formula; symmetry; case; method; remark; lowest resonant phonon-scattering frequency (sharp or broad, from the scattering phase shifts) [THz]
4H-carborundum; -; Mo replacing Si (Mo_Si), polytype 4H, cubic (k) Si lattice site, charge state q = +2; r²SCAN + T-matrix; "not checked against measurements; the defect's scattering is probably a little low; a charged defect's resonance can depend on the cell's size"; 4.9
cubic boron nitride (BN); F-43m, cubic; F interstitial (F_i), defect charge of +1; HSE06 (partly with r²SCAN force constants) + T-matrix; "not checked against measurements; the defect's scattering is probably a little low; a charged defect's resonance can depend on the cell's size; from a small supercell, whose images affect the defect strongly"; 4.0
B1 magnesium monoxide; -; Zr replacing Mg (Zr_Mg), defect charge of +2; HSE06 (partly with r²SCAN force constants) + T-matrix; "not checked against measurements; the defect's scattering is probably a little low; a charged defect's resonance can depend on the cell's size"; 5.5
wurtzite AlN; P63mc; Pt on Al's site, charge -3, Pt relaxed off the site; HSE06 (partly with r²SCAN force constants) + T-matrix; "not checked against measurements; the defect's scattering is probably a little low; a charged defect's resonance can depend on the cell's size"; 1.9
diamond cubic elemental silicon; Fd-3m, cubic; substitutional Co impurity (Co_Si), charge-neutral, 1 unpaired spin; PBEsol (partly with r²SCAN force constants) + T-matrix; "not checked against measurements; leaves out scattering by the defect's spin or reorientation; rough, as its electronic state depends on the k-points"; 1.7
ZnInGaO4; R3m; Mn on Zn's site, ordered model, charge +1, 4 unpaired electrons; HSE06 (partly with r²SCAN force constants) + T-matrix; "not checked against measurements; the defect's scattering is probably a little low; a charged defect's resonance can depend on the cell's size; leaves out scattering by the defect's spin or reorientation; the real, disordered material conducts heat much less well"; 3.1
zinc-blende boron monophosphide; -; As replacing B (As_B), defect charge +1, spin magnetic moment 1 μB; r²SCAN + T-matrix; "not checked against measurements; leaves out scattering by the defect's spin or reorientation"; 4.1
alpha-gallium sesquioxide; -; Fe replacing Ga (Fe_Ga), +2 charge state with 3 unpaired e⁻; HSE06 (partly with r²SCAN force constants) + T-matrix; "not checked against measurements; the defect's scattering is probably a little low; a charged defect's resonance can depend on the cell's size; leaves out scattering by the defect's spin or reorientation"; 3.3
w-indium mononitride; -; Fe interstitial (Fe_i), +2 charge state with 4 unpaired e⁻; PBEsol (partly with r²SCAN force constants) + T-matrix; "not checked against measurements; the defect's scattering is probably a little low; a charged defect's resonance can depend on the cell's size; leaves out scattering by the defect's spin or reorientation; the host's gap nearly or wholly closes in this functional"; 4.3
hexagonal gallium mononitride; -; Sn replacing Ga (Sn_Ga), defect charge of +1; HSE06 (partly with r²SCAN force constants) + T-matrix; "not checked against measurements; the defect's scattering is probably a little low; a charged defect's resonance can depend on the cell's size"; 4.2
cubic gallium monoarsenide; -; Li interstitial (Li_i), defect charge of +1; PBEsol (partly with r²SCAN force constants) + T-matrix; "not checked against measurements; the defect's scattering is probably a little low; a charged defect's resonance can depend on the cell's size"; 3.2
wurtzite zinc monoxide; -; As replacing Zn (As_Zn), defect charge of +1; HSE06 (partly with r²SCAN force constants) + T-matrix; "not checked against measurements; the defect's scattering is probably a little low; a charged defect's resonance can depend on the cell's size"; 2.1